Relaxed structures from a DFT study of these cases:
- a regular C-C bond with added N near the interface of SiO2 on the polar faces of 4H-SiC (model 4)
- a regular C-C bond near the interface of SiO2 on the polar faces of 4H-SiC (model 4)

They can include metastable forms and reference structures, such as a clean host or a free molecule. Learned potentials proposed many of the starting structures, and made any amorphous part.

A periodic cell (C92H8NO62Si118, charge +3), relaxed in r2SCAN:
281
Lattice="11.0972 0 0 -0.4268 11.089 0 -0.2095 -0.4619 25.8273" pbc="T T T"
C 10.212 9.213 0.547
C 8.88 4.125 0.637
C 1.641 0.395 0.702
C 9.734 1.128 0.708
C 6.71 1.923 0.684
C 0.756 3.332 0.703
C 2.183 8.565 0.749
C 7.173 9.965 0.66
C 4.179 10.671 0.734
C 3.763 2.579 0.82
C 5.918 4.715 0.795
C 2.943 5.537 0.77
C -0.049 6.28 0.754
C 8.042 7.037 0.78
C 5.065 7.739 0.817
Si 6.31 0.162 1.244
Si 8.917 10.466 1.242
Si 0.346 1.613 1.333
Si 8.446 2.38 1.287
Si 2.469 3.822 1.343
Si 10.587 4.572 1.331
Si 1.672 6.794 1.292
Si 9.764 7.527 1.299
Si 0.795 9.756 1.302
Si 3.341 0.848 1.364
Si 7.624 5.312 1.361
Si 4.637 6.014 1.353
Si 6.763 8.245 1.369
Si 5.437 3.06 1.506
Si 3.839 8.983 1.507
C 6.346 0.134 3.189
C 0.359 1.602 3.228
C 8.467 2.355 3.206
C 2.486 3.818 3.249
C 10.598 4.562 3.231
C 1.658 6.796 3.212
C 9.759 7.528 3.211
C 0.791 9.73 3.209
C 8.907 10.466 3.173
C 3.351 0.852 3.26
C 5.472 3.066 3.344
C 7.618 5.3 3.255
C 4.651 6.023 3.259
C 6.771 8.263 3.258
C 3.805 8.992 3.343
Si 9.746 1.107 3.827
Si -0.056 6.294 3.836
Si 10.18 9.241 3.837
Si 7.199 9.99 3.836
Si 1.639 0.366 3.855
Si 6.778 1.838 3.872
Si 3.756 2.578 3.9
Si 0.78 3.327 3.857
Si 8.9 4.066 3.859
Si 5.922 4.802 3.901
Si 2.929 5.545 3.853
Si 8.058 7.028 3.861
Si 5.083 7.747 3.905
Si 2.073 8.502 3.874
Si 4.226 10.732 3.884
C 9.744 1.108 5.736
C -0.063 6.29 5.737
C 10.177 9.248 5.737
C 7.193 9.991 5.745
C 1.641 0.371 5.754
C 6.773 1.845 5.771
C 3.771 2.584 5.784
C 0.781 3.325 5.752
C 8.899 4.064 5.755
C 5.919 4.807 5.784
C 2.925 5.548 5.75
C 8.049 7.027 5.758
C 5.068 7.761 5.787
C 2.067 8.507 5.763
C 4.217 10.731 5.776
Si 8.047 0.616 6.389
Si 5.065 1.358 6.4
Si 2.062 2.1 6.382
Si 10.173 2.829 6.375
Si 7.2 3.57 6.393
Si 4.205 4.314 6.379
Si 1.213 5.054 6.361
Si 9.329 5.791 6.371
Si 6.343 6.531 6.398
Si 3.351 7.271 6.383
Si 0.357 8.015 6.373
Si 8.47 8.757 6.37
Si 5.493 9.494 6.397
Si 2.502 10.233 6.381
Si 10.6 10.971 6.365
C 11.027 -0.11 8.269
C 8.041 0.618 8.302
C 5.067 1.355 8.316
C 2.069 2.109 8.289
C 10.171 2.826 8.288
C 7.2 3.573 8.305
C 4.21 4.31 8.279
C 1.214 5.051 8.259
C 9.323 5.792 8.274
C 6.329 6.533 8.297
C 3.349 7.269 8.284
C 0.356 8.017 8.278
C 8.462 8.76 8.274
C 5.486 9.496 8.314
C 2.502 10.235 8.286
Si 1.641 0.381 8.871
Si 9.743 1.101 8.915
Si 6.774 1.853 8.921
Si 3.785 2.591 8.882
Si 0.774 3.339 8.884
Si 8.912 4.072 8.912
Si 5.914 4.804 8.89
Si 2.921 5.535 8.868
Si -0.064 6.281 8.875
Si 8.039 7.029 8.878
Si 5.049 7.77 8.915
Si 2.071 8.504 8.888
Si 10.168 9.259 8.88
Si 7.196 9.987 8.928
Si 4.201 10.718 8.93
C 1.637 0.392 10.759
C 9.731 1.094 10.83
C 3.792 2.589 10.816
C 0.762 3.337 10.793
C 8.918 4.078 10.83
C 5.913 4.803 10.809
C 2.925 5.517 10.761
C -0.056 6.281 10.761
C 8.031 7.033 10.756
C 5.042 7.772 10.824
C 2.073 8.5 10.78
C 10.17 9.265 10.768
C 7.189 9.995 10.844
C 6.777 1.862 10.863
C 4.196 10.72 10.879
Si 9.756 7.525 11.324
Si 3.321 0.873 11.393
Si 0.339 1.603 11.39
Si 5.5 3.094 11.37
Si 2.467 3.797 11.35
Si 7.631 5.317 11.398
Si 4.615 6.038 11.394
Si 1.655 6.76 11.366
Si 6.764 8.263 11.428
Si 0.79 9.745 11.351
Si 6.345 0.133 11.486
Si 8.504 2.361 11.471
Si 10.616 4.599 11.477
Si 3.746 8.98 11.493
Si 8.899 10.45 11.506
C 9.764 7.514 13.145
C 1.715 6.687 13.217
C 0.82 9.763 13.197
C 0.322 1.595 13.254
C 2.511 3.639 13.287
C 7.629 5.321 13.284
C 4.615 6.001 13.271
C 6.771 8.255 13.324
C 6.338 0.182 13.396
C 3.244 1.01 13.388
C 8.55 2.384 13.396
N 5.663 3.13 13.442
C 10.643 4.628 13.496
C 3.73 8.994 13.482
C 8.904 10.413 13.549
C 3.325 2.476 13.665
Si 8.125 7.059 13.838
Si 1.525 0.344 13.892
Si 5.955 4.935 13.924
Si 2.938 5.448 13.899
Si 9.787 1.088 14.011
Si 0.746 3.267 13.972
Si 8.896 4.148 14.038
Si 0.011 6.487 13.955
Si 5.088 7.72 13.954
Si 1.896 8.419 13.962
Si 10.33 9.089 13.966
Si 4.188 10.766 14.023
Si 6.961 1.819 14.054
Si 7.126 9.939 14.078
C 4.606 2.637 14.207
H 4.822 2.208 15.186
C 0.373 8.015 15.175
O 8.435 6.996 15.446
O 1.42 0.406 15.526
O 5.712 4.906 15.523
O 2.843 5.348 15.511
O 10.022 1.215 15.639
O 0.849 3 15.597
O 8.602 4.372 15.644
O 5.369 7.485 15.555
O 7.02 1.945 15.657
O 6.727 9.859 15.685
O 4.241 10.73 15.652
Si 0.428 1.53 16.217
H 0.372 8.059 16.257
Si 8.47 5.765 16.518
Si 5.616 6.21 16.547
Si 5.442 10.222 16.654
Si 2.892 5.454 17.139
Si 6.777 1.862 17.282
O 7.052 6.032 17.314
O 9.802 5.741 17.397
O 5.531 2.857 17.521
O 1.44 6.069 17.503
O 4.295 6.245 17.471
O 6.3 0.366 17.579
O 0.549 1.467 17.787
O 4.855 9.189 17.758
O 3.208 4.067 17.895
O 8.057 2.065 18.239
Si -0.01 6.204 18.254
O -0.325 7.764 18.557
Si 4.493 3.402 18.652
O 10.509 10.379 19.146
Si 0.247 0.868 19.267
Si 4.586 9.584 19.338
O 3.951 -0.297 19.474
O 3.802 2.235 19.465
O 5.432 4.29 19.644
O 0.053 5.222 19.552
Si -0.004 8.947 19.624
Si 8.522 1.984 19.823
O 1.598 9.004 19.756
O 10.137 1.778 19.857
O 5.989 9.956 19.979
O 1.611 0.936 20.125
Si 3.228 0.945 20.205
O 2.239 6.457 20.217
O 4.038 8.325 20.195
O 7.945 3.392 20.418
Si 2.529 8.005 20.628
O 7.937 0.763 20.717
Si 1.088 5.436 20.767
Si 6.451 3.887 20.863
O 8.287 9.297 20.939
O -0.508 8.458 21.082
Si 7.075 10.338 21.076
O 1.83 4.141 21.402
O 5.813 2.588 21.578
O 8.557 6.751 21.706
O 3.66 1.072 21.767
Si 9.16 8.251 21.791
O 6.523 5.143 21.872
O 0.395 6.155 22.041
O 2.143 8.198 22.204
Si 4.587 2.157 22.516
O 6.541 10.069 22.587
Si 7.477 6.112 22.738
O 3.815 3.513 22.949
Si 2.467 4.364 22.899
Si 1.392 7.008 23.03
O 2.623 5.946 23.304
O 6.628 7.38 23.378
O 9.188 8.544 23.402
Si 6.241 8.946 23.718
O 5.213 1.534 23.885
O 8.225 5.187 23.886
O 4.636 9.033 23.95
O 7.66 2.553 24.045
O 2.966 -0.331 24.139
O 0.962 1.426 24.102
O 10.127 3.288 24.085
O 1.504 3.91 24.091
O -0.014 10.046 24.066
O 0.338 7.453 24.182
Si 10.38 8.667 24.499
Si 8.652 3.746 24.561
Si 1.463 0.006 24.663
Si 0.472 2.852 24.676
Si 6.277 2.279 24.849
Si 3.463 9.637 24.861
O 7.032 9.48 25.043
O 5.744 3.842 25.215
O 2.446 8.34 25.201
H 9.533 0.678 25.435
H 2.769 5.086 25.506
H -0.26 5.801 25.486
H 7.795 6.572 25.516
H 3.622 2.128 25.553
H 4.795 7.284 25.551

A periodic cell (C92H8NO62Si118, charge +1), relaxed in r2SCAN:
281
Lattice="11.0972 0 0 -0.4268 11.089 0 -0.2095 -0.4619 25.8273" pbc="T T T"
C 10.207 9.209 0.549
C 8.878 4.117 0.643
C 1.636 0.39 0.705
C 9.73 1.121 0.714
C 6.706 1.915 0.688
C 0.754 3.326 0.706
C 7.168 9.96 0.681
C 4.172 10.665 0.737
C 3.76 2.574 0.824
C 5.914 4.714 0.804
C 2.937 5.533 0.773
C -0.052 6.276 0.758
C 8.038 7.03 0.786
C 5.062 7.736 0.822
C 2.173 8.559 0.762
Si 6.307 0.15 1.248
Si 8.913 10.456 1.248
Si 0.343 1.606 1.336
Si 8.444 2.37 1.293
Si 2.47 3.817 1.347
Si 10.586 4.566 1.335
Si 1.671 6.787 1.298
Si 9.761 7.518 1.302
Si 0.795 9.746 1.304
Si 3.34 0.841 1.367
Si 7.62 5.303 1.364
Si 4.636 6.005 1.353
Si 6.762 8.237 1.377
Si 5.437 3.056 1.509
Si 3.833 8.971 1.507
C 6.34 0.131 3.192
C 0.355 1.601 3.23
C 8.462 2.352 3.209
C 10.595 4.56 3.232
C 1.654 6.793 3.216
C 9.757 7.527 3.213
C 0.787 9.728 3.212
C 8.903 10.464 3.177
C 3.345 0.85 3.261
C 5.468 3.063 3.345
C 2.481 3.816 3.251
C 7.616 5.297 3.257
C 4.647 6.021 3.259
C 6.767 8.259 3.263
C 3.8 8.99 3.343
Si 9.741 1.107 3.831
Si -0.061 6.294 3.839
Si 10.175 9.242 3.84
Si 7.193 9.99 3.837
Si 1.633 0.366 3.858
Si 6.77 1.836 3.875
Si 3.75 2.577 3.901
Si 0.774 3.327 3.86
Si 8.895 4.065 3.864
Si 5.916 4.802 3.901
Si 2.923 5.546 3.855
Si 8.054 7.028 3.862
Si 5.075 7.747 3.904
Si 2.067 8.502 3.875
Si 4.219 10.731 3.884
C 9.74 1.11 5.738
C 2.92 5.548 5.749
C -0.067 6.289 5.739
C 10.174 9.25 5.738
C 7.188 9.994 5.741
C 1.635 0.371 5.754
C 6.768 1.845 5.769
C 3.765 2.585 5.781
C 0.777 3.326 5.752
C 8.896 4.062 5.757
C 5.916 4.808 5.78
C 8.048 7.028 5.754
C 5.061 7.764 5.782
C 2.061 8.507 5.763
C 4.21 10.732 5.772
Si 11.021 -0.114 6.372
Si 8.042 0.619 6.393
Si 5.059 1.359 6.401
Si 2.056 2.101 6.386
Si 10.171 2.83 6.386
Si 7.196 3.571 6.397
Si 4.2 4.315 6.38
Si 1.209 5.053 6.367
Si 9.324 5.79 6.375
Si 6.34 6.537 6.391
Si 3.346 7.271 6.385
Si 0.352 8.015 6.377
Si 8.466 8.761 6.369
Si 5.487 9.498 6.393
Si 2.495 10.234 6.384
C 11.019 -0.103 8.275
C 8.035 0.625 8.299
C 5.059 1.357 8.304
C 2.063 2.111 8.284
C 10.171 2.829 8.298
C 7.195 3.576 8.301
C 4.208 4.313 8.27
C 1.21 5.051 8.262
C 9.317 5.79 8.275
C 6.328 6.549 8.275
C 3.344 7.269 8.282
C 0.349 8.017 8.279
C 8.46 8.768 8.266
C 5.482 9.505 8.302
C 2.493 10.236 8.286
Si 1.634 0.388 8.879
Si 9.731 1.109 8.933
Si 6.762 1.856 8.934
Si 3.779 2.593 8.886
Si 0.777 3.34 8.907
Si 8.905 4.067 8.925
Si 5.914 4.824 8.878
Si 2.92 5.531 8.877
Si -0.07 6.278 8.881
Si 8.035 7.038 8.871
Si 5.048 7.781 8.905
Si 2.065 8.503 8.891
Si 10.162 9.264 8.882
Si 7.192 9.995 8.927
Si 4.195 10.724 8.928
C 8.034 7.05 10.74
C 1.628 0.399 10.765
C 9.71 1.107 10.848
C 6.744 1.868 10.849
C 3.795 2.587 10.787
C 0.775 3.341 10.818
C 8.909 4.069 10.839
C 5.918 4.848 10.755
C 2.926 5.508 10.765
C -0.063 6.274 10.762
C 5.041 7.795 10.802
C 2.063 8.494 10.778
C 10.164 9.273 10.765
C 7.185 10.004 10.835
C 4.185 10.722 10.864
Si 9.756 7.53 11.319
Si 3.323 0.883 11.38
Si 0.322 1.611 11.409
Si 5.493 3.156 11.388
Si 2.501 3.774 11.399
Si 7.634 5.333 11.379
Si 4.614 6.066 11.373
Si 1.651 6.745 11.368
Si 6.763 8.274 11.423
Si 0.784 9.748 11.352
Si 6.331 0.138 11.488
Si 8.442 2.357 11.513
Si 10.61 4.588 11.493
Si 3.737 8.986 11.483
Si 8.89 10.458 11.515
N 5.533 3.493 13.118
C 9.775 7.524 13.136
C 4.591 6.118 13.241
C 1.706 6.651 13.217
C 0.815 9.761 13.194
C 0.283 1.597 13.269
C 7.657 5.37 13.254
C 6.774 8.251 13.32
C 6.316 0.084 13.382
C 3.274 0.964 13.402
C 8.377 2.356 13.45
C 2.633 3.553 13.354
C 10.639 4.591 13.505
C 3.702 8.991 13.463
C 8.895 10.414 13.555
C 3.55 2.357 13.695
Si 5.938 5.03 13.792
Si 8.14 7.067 13.817
Si 1.53 0.356 13.864
Si 2.977 5.423 13.883
Si -0.001 6.466 13.948
Si 5.066 7.766 13.935
Si 1.887 8.401 13.943
Si 9.712 1.112 14.028
Si 0.804 3.246 13.979
Si 8.838 4.116 14.028
Si 10.333 9.095 13.956
Si 4.165 10.728 14.006
Si 7.123 9.923 14.074
Si 6.687 1.726 14.188
C 4.953 2.623 14.164
H 4.879 3.152 15.122
C 0.369 8.004 15.165
O 5.765 4.995 15.422
O 8.445 7.012 15.433
O 1.421 0.396 15.51
O 2.864 5.356 15.504
O 0.862 2.987 15.616
O 8.583 4.378 15.642
O 5.327 7.548 15.551
O 4.237 10.671 15.645
O 10.014 1.21 15.653
O 6.741 9.854 15.7
O 7.15 1.778 15.752
Si 0.427 1.513 16.2
H 0.381 8.055 16.247
Si 8.465 5.775 16.493
Si 5.629 6.245 16.491
Si 5.434 10.182 16.65
Si 2.92 5.448 17.121
Si 6.781 1.782 17.323
O 7.05 6.061 17.293
O 9.8 5.747 17.387
O 5.582 2.852 17.525
O 1.462 6.051 17.508
O 4.325 6.229 17.451
O 6.219 0.316 17.635
O 0.544 1.443 17.78
O 4.867 9.141 17.774
O 3.24 4.062 17.889
Si -0.001 6.195 18.231
O 8.04 1.966 18.317
Si 4.529 3.394 18.636
O -0.307 7.756 18.555
O 10.516 10.367 19.16
Si 0.257 0.858 19.26
Si 4.599 9.579 19.335
O 3.947 -0.314 19.466
O 3.833 2.227 19.455
O 0.06 5.225 19.544
O 5.456 4.276 19.649
Si 0.004 8.933 19.625
O 1.604 8.996 19.77
O 10.155 1.759 19.885
Si 8.537 1.949 19.875
O 5.984 9.978 20.006
O 1.627 0.936 20.111
Si 3.244 0.94 20.189
O 2.255 6.454 20.225
O 4.05 8.329 20.214
O 7.965 3.368 20.454
Si 2.542 8.001 20.637
O 7.975 0.741 20.803
Si 1.093 5.437 20.759
Si 6.464 3.871 20.871
O 8.271 9.256 20.94
O 10.585 8.444 21.08
Si 7.078 10.317 21.105
O 1.827 4.137 21.395
O 5.815 2.578 21.585
O 8.566 6.727 21.721
O 3.669 1.061 21.756
Si 9.161 8.23 21.797
O 6.528 5.128 21.88
O 0.401 6.152 22.036
O 2.147 8.192 22.212
Si 4.587 2.145 22.519
O 6.547 10.043 22.61
Si 7.48 6.093 22.752
O 3.802 3.496 22.945
Si 2.458 4.353 22.897
Si 1.393 7.002 23.035
O 2.622 5.934 23.3
O 6.626 7.359 23.383
O 9.191 8.537 23.402
Si 6.238 8.924 23.741
O 5.212 1.526 23.887
O 8.23 5.169 23.893
O 7.655 2.542 24.048
O 4.631 9.02 23.952
O 2.965 -0.343 24.139
O 0.972 1.42 24.103
O 10.121 3.261 24.088
O 1.485 3.907 24.081
O -0.016 10.042 24.067
O 0.332 7.447 24.177
Si 10.377 8.664 24.511
Si 8.65 3.727 24.576
Si 1.464 -0.003 24.673
Si 0.468 2.841 24.685
Si 6.272 2.272 24.86
Si 3.458 9.625 24.871
O 7.035 9.451 25.055
O 5.737 3.832 25.213
O 2.443 8.33 25.2
H 9.526 0.671 25.441
H 2.763 5.082 25.509
H -0.266 5.796 25.491
H 7.788 6.571 25.522
H 3.617 2.125 25.557
H 4.793 7.28 25.557

A periodic cell (C92H8NO62Si118, charge +2, net moment 1 μB), relaxed in r2SCAN:
281
Lattice="11.0972 0 0 -0.4268 11.089 0 -0.2095 -0.4619 25.8273" pbc="T T T"
C 10.221 9.212 0.548
C 8.888 4.122 0.636
C 1.651 0.392 0.704
C 9.744 1.125 0.71
C 6.717 1.918 0.682
C 0.765 3.328 0.706
C 7.183 9.96 0.665
C 4.188 10.667 0.735
C 3.772 2.575 0.822
C 5.927 4.71 0.796
C 2.953 5.533 0.771
C -0.038 6.277 0.754
C 8.053 7.032 0.78
C 5.075 7.735 0.819
C 2.194 8.561 0.751
Si 6.319 0.158 1.25
Si 8.927 10.463 1.249
Si 0.355 1.61 1.339
Si 8.454 2.376 1.289
Si 2.478 3.817 1.349
Si 10.595 4.568 1.334
Si 1.682 6.79 1.297
Si 9.775 7.524 1.301
Si 0.805 9.753 1.306
Si 3.351 0.844 1.37
Si 7.633 5.307 1.364
Si 4.647 6.009 1.359
Si 6.774 8.241 1.373
Si 5.446 3.055 1.51
Si 3.849 8.979 1.51
C 6.359 0.129 3.19
C 0.373 1.598 3.231
C 8.479 2.349 3.207
C 10.611 4.556 3.232
C 1.671 6.792 3.213
C 9.774 7.524 3.211
C 0.805 9.727 3.21
C 8.921 10.463 3.175
C 3.364 0.848 3.263
C 5.484 3.06 3.346
C 2.499 3.812 3.252
C 7.631 5.294 3.256
C 4.665 6.018 3.259
C 6.785 8.258 3.257
C 3.82 8.989 3.344
Si 9.761 1.103 3.837
Si -0.042 6.288 3.842
Si 10.195 9.237 3.844
Si 7.214 9.985 3.843
Si 1.654 0.364 3.866
Si 6.791 1.831 3.883
Si 3.77 2.572 3.911
Si 0.794 3.322 3.868
Si 8.914 4.059 3.868
Si 5.935 4.795 3.909
Si 2.944 5.539 3.862
Si 8.073 7.022 3.866
Si 5.098 7.742 3.909
Si 2.087 8.498 3.881
Si 4.241 10.728 3.894
C 9.762 1.105 5.74
C -0.049 6.285 5.736
C 10.193 9.246 5.738
C 7.209 9.987 5.743
C 1.658 0.37 5.759
C 6.787 1.837 5.775
C 3.785 2.578 5.789
C 0.798 3.319 5.758
C 8.915 4.056 5.757
C 5.933 4.799 5.785
C 2.94 5.543 5.753
C 8.065 7.022 5.754
C 5.084 7.757 5.782
C 2.081 8.505 5.762
C 4.233 10.728 5.779
Si 8.067 0.609 6.4
Si 5.079 1.354 6.422
Si 2.082 2.096 6.407
Si 10.192 2.824 6.393
Si 7.216 3.562 6.406
Si 4.221 4.304 6.397
Si 1.228 5.048 6.372
Si 9.344 5.783 6.378
Si 6.36 6.524 6.402
Si 3.369 7.268 6.386
Si 0.373 8.009 6.379
Si 8.487 8.751 6.376
Si 5.511 9.49 6.404
Si 2.518 10.231 6.393
Si -0.478 10.969 6.381
C -0.044 -0.112 8.279
C 8.066 0.611 8.299
C 5.08 1.35 8.33
C 2.091 2.108 8.31
C 10.194 2.824 8.302
C 7.217 3.562 8.304
C 4.224 4.3 8.289
C 1.228 5.048 8.261
C 9.336 5.782 8.271
C 6.347 6.525 8.285
C 3.367 7.269 8.274
C 0.371 8.011 8.274
C 8.482 8.752 8.27
C 5.507 9.491 8.307
C 2.52 10.233 8.287
Si 1.668 0.382 8.907
Si 9.766 1.097 8.935
Si 6.795 1.84 8.942
Si 3.806 2.585 8.944
Si 0.797 3.338 8.914
Si 8.922 4.063 8.928
Si 5.932 4.796 8.905
Si 2.938 5.538 8.866
Si -0.054 6.276 8.879
Si 8.052 7.022 8.882
Si 5.072 7.763 8.911
Si 2.087 8.504 8.887
Si 10.187 9.255 8.886
Si 7.218 9.982 8.932
Si 4.22 10.71 8.948
C 2.939 5.536 10.741
C 8.046 7.023 10.749
C 1.68 0.394 10.789
C 9.766 1.092 10.842
C 6.802 1.834 10.838
C 0.794 3.348 10.83
C 8.924 4.067 10.835
C 5.928 4.794 10.787
C -0.053 6.276 10.756
C 5.067 7.759 10.806
C 2.085 8.501 10.766
C 10.189 9.26 10.764
C 7.217 9.982 10.837
C 3.823 2.591 10.891
C 4.218 10.699 10.866
Si 1.656 6.77 11.344
Si 9.761 7.523 11.325
Si 0.376 1.602 11.425
Si 2.514 3.837 11.36
Si 7.628 5.309 11.412
Si 4.639 6.022 11.376
Si 6.785 8.254 11.425
Si 0.806 9.75 11.358
Si 6.362 0.115 11.483
Si 3.376 0.856 11.49
Si 8.51 2.342 11.489
Si 5.566 3.083 11.478
Si 10.612 4.598 11.491
Si 3.768 8.954 11.476
Si 8.921 10.447 11.51
C 9.747 7.518 13.141
N 5.827 3.146 13.225
C 4.612 5.959 13.246
C 1.663 6.738 13.187
C 0.798 9.753 13.198
C 0.37 1.603 13.287
C 2.355 3.872 13.321
C 7.601 5.337 13.292
C 6.784 8.248 13.317
C 6.346 0.139 13.387
C 3.351 0.708 13.442
C 8.54 2.346 13.41
C 3.751 8.871 13.445
C 10.575 4.645 13.495
C 8.922 10.408 13.539
Si 8.117 7.038 13.837
Si 1.583 0.311 13.915
C 3.119 2.958 13.915
Si 5.911 4.772 13.86
Si 2.914 5.616 13.893
Si -0.025 6.494 13.949
Si 5.119 7.647 13.922
Si 9.789 1.087 14.012
Si 6.824 1.886 13.974
Si 0.656 3.312 14.011
Si 8.838 4.131 14.016
Si 1.878 8.43 13.951
Si 10.322 9.085 13.952
Si 4.24 10.581 13.989
Si 7.146 9.939 14.069
C 3.608 1.878 14.39
C 0.362 8.011 15.174
H 4.09 1.765 15.355
O 8.45 6.978 15.448
O 5.656 4.824 15.477
O 2.801 5.466 15.5
O 5.393 7.429 15.529
O 1.416 0.403 15.552
O 6.879 1.978 15.601
O 0.771 3.026 15.63
O 8.597 4.337 15.637
O 4.263 10.539 15.622
O 10.008 1.18 15.65
O 6.791 9.835 15.693
Si 0.409 1.522 16.214
H 0.35 8.058 16.256
Si 8.466 5.729 16.495
Si 5.612 6.125 16.49
Si 5.482 10.163 16.639
Si 2.879 5.49 17.13
Si 6.707 1.864 17.216
O 7.039 5.956 17.279
O 9.793 5.718 17.394
O 6.25 0.361 17.532
O 1.435 6.108 17.529
O 4.313 6.216 17.456
O 5.474 2.847 17.552
O 0.555 1.465 17.788
O 4.91 9.156 17.785
O 3.156 4.082 17.872
O 7.997 2.049 18.189
Si -0.032 6.204 18.248
Si 4.434 3.416 18.648
O -0.373 7.758 18.572
O 10.48 10.379 19.141
Si 0.221 0.869 19.255
Si 4.577 9.599 19.329
O 3.927 -0.283 19.443
O 3.72 2.267 19.478
O 0.043 5.226 19.552
Si -0.029 8.949 19.617
O 5.362 4.305 19.657
O 1.575 8.996 19.741
O 10.097 1.785 19.812
Si 8.479 1.986 19.763
O 5.949 9.997 20.02
O 1.574 0.916 20.142
Si 3.195 0.944 20.194
O 2.24 6.457 20.227
O 4.02 8.347 20.195
O 7.9 3.395 20.362
Si 2.515 8.012 20.618
O 7.931 0.777 20.709
Si 6.418 3.894 20.837
Si 1.078 5.44 20.761
O 8.261 9.296 20.94
O 10.577 8.482 21.09
Si 7.065 10.359 21.085
O 1.81 4.143 21.404
O 5.797 2.596 21.573
O 8.561 6.756 21.708
O 3.654 1.06 21.756
Si 9.149 8.262 21.791
O 6.523 5.144 21.857
O 0.385 6.163 22.036
O 2.131 8.209 22.198
Si 4.573 2.152 22.506
O 6.558 10.088 22.608
Si 7.476 6.107 22.728
Si 2.454 4.367 22.896
O 3.792 3.501 22.951
Si 1.386 7.014 23.02
O 2.617 5.95 23.294
O 6.633 7.38 23.372
O 9.186 8.555 23.404
Si 6.252 8.948 23.72
O 5.209 1.536 23.878
O 8.225 5.178 23.876
O 7.66 2.547 24.044
O 4.646 9.031 23.95
O 2.973 -0.339 24.139
O 0.988 1.433 24.104
O 10.127 3.27 24.087
O 1.49 3.928 24.095
O -0.015 10.057 24.07
O 0.339 7.462 24.178
Si 10.38 8.674 24.499
Si 8.654 3.739 24.558
Si 1.473 0.007 24.666
Si 0.476 2.852 24.68
Si 6.275 2.274 24.845
Si 3.472 9.633 24.863
O 7.042 9.47 25.05
O 5.749 3.838 25.215
O 2.454 8.336 25.202
H 9.543 0.673 25.437
H 2.78 5.081 25.508
H -0.248 5.798 25.486
H 7.806 6.566 25.515
H 3.629 2.124 25.556
H 4.806 7.279 25.553
